With r2SCAN, we obtain for DyMg(2 1 0) [Pm3̄m] an electron work function of 3.3 eV. Calculations on Ni₂IrPt(101̄4) [R3̄m] with r2SCAN yield an electron work function of 5.2 eV. With PBEsol, we obtain for TaZnGa₂(1 1 0) [Cmmm] an electron work function of 4.3 eV. Calculations on ZrTaC₂(101̄0) [P6₃/mmc] with r2SCAN yield an electron work function of 3.8 eV. With r2SCAN, we obtain for Ta₃WNi₂(1 1 0) [Fmm2] (non-spin-polarized) an electron work function of 4.4 eV. With r2SCAN, we obtain for Ir₁₁Pt₂HgSn₁₂Bi₂(0001) [R3̄m] (same facet, different termination) an electron work function of 4.2 eV. Calculations on ScRh₂Ga(1 1 0) [Fm3̄m] with r2SCAN yield an electron work function of 4.2 eV. With r2SCAN, we obtain for the (110) surface of Os2Ga5Si [Cmm2] an electron work function of 4.4 eV.